| Compound | Symmetry | Case | Theory | N(E) within ~0.4 eV of EF [states/eV per atom] |
|---|---|---|---|---|
| SnTiHf | #189 | - | HSE06 | 0.456 |
| Ru₃Mo₂Si₃Ge₂ | #10 | neutral germanium vacancy, 30-atom cell | r2SCAN | 0.486 |